Simulation summary

We ran rev-vdW-DF2 on BiGeSbTe4 [Cm, No. 8] and found that its energy relative to the composition-weighted average of GeSb2Te4 and GeBi2Te4 in their R3m forms is 1.165 meV atom⁻¹.